When a gold dopant on an aluminum site in Ta$_{2}$AlC MAX phase (1 in 8) is calculated with AM05, the DOS near E$_{F}$ (about ±0.4 eV) is 0.358 states/eV per atom. We ran HSE06 on cesium tetrabromogallate(100) surface (Pnma) (6.1 Å film) and found that its surface energy is 0.03 J/m^2. When Nb$_{2}$IrPd(110) surface (P4/mmm) (7.9 Å film) is calculated with r2SCAN, the average nearest-neighbour interatomic distance is 2.687 Å, the separation of the film's two opposite outermost atomic planes is 6.004 Å and the shortest interatomic distance is 2.618 Å. When ZnIn2S4 (Cm) is calculated with HSE06+D3(BJ), the calculated VBM–CBM gap is 1.03 eV. As measured, ZnIn2S4 (phase not stated) has a band gap of 2.29 eV. When a cadmium dopant on a silver site (next to 7 Ag, 2 Au and 2 Ga) in Au$_{3}$Ag$_{7}$Ga (P3) (1 in 21) is calculated with OFR2, the DOS near E$_{F}$ (about ±0.4 eV) is 0.300 states/eV per atom. When Ta2TiO6 (P42/mnm) is calculated with PBEsol, the total magnetic moment per atom is 0.10 μ_B/atom. We ran BEEF-vdW on MgCu2V2O8 (C2/m) (remark: not the ground state) and found that its DOS near E$_{F}$ (about ±0.4 eV) is 0.176 states/eV per atom, its spin polarization P close to the Fermi level is -59.00 % and its largest single-site spin moment (m$_{max}$) is 0.527 μB. When a silicon dopant on an aluminum site in FeCu$_{2}$Al$_{4}$ (I4/mmm) (1 in 20) is calculated with HSE06, the substitution energy is 0.08 eV. When Zr$_{4}$S$_{3}$OH$_{4}$Br$_{4}$ (R3m) is calculated with rev-vdW-DF2, the m$_{h}$* (harmonic average over directions) is 1.216 m_0 and the mixing enthalpy with respect to R3m ZrSHBr and R3m ZrOHBr is 6.480 meV atom⁻¹. We ran rev-vdW-DF2 on a lithium dopant on a palladium site (site 1 of 3) in Sr$_{2}$Pd$_{4}$ZnP$_{3}$ (C222) (1 in 12) and found that its DOS near E$_{F}$ (about ±0.4 eV) is 0.446 states/eV per atom. When Ca$_{3}$Ni$_{7}$Si$_{2}$ (C2/m) is calculated with HSE06, the DOS near E$_{F}$ (about ±0.4 eV) is 0.357 states/eV per atom. We ran HSE12 on Sc$_{3}$InN$_{4}$(100) surface (Pmmn) (8.0 Å film) and found that its ionization potential (IP) is 4.11 eV. When Ni$_{3}$Sn$_{2}$(10$\bar{1}$1) surface (R$\bar{3}$m) (13.2 Å film) is calculated with r2SCAN, the average nearest-neighbour interatomic distance is 2.506 Å, the separation of the film's two opposite outermost atomic planes is 12.25 Å and the shortest interatomic distance is 2.371 Å. We ran LAK on K2PdH6 (Fm-3m) and found that its atomic volume is 14.9 Å3/atom. When a neutral zirconium vacancy (13-fold site) in Hf$_{5}$Zr$_{3}$N$_{2}$ (C2/c) (40-atom cell, from the pure elements) is calculated with HSE06 (remark: doubtful: it includes the strain energy of another functional's geometry), the defect formation energy is 2.81 eV. When HfTiN$_{2}$ (P$\bar{3}$m1) is calculated with LDA, the DOS near E$_{F}$ (about ±0.4 eV) is 0.357 states/eV per atom.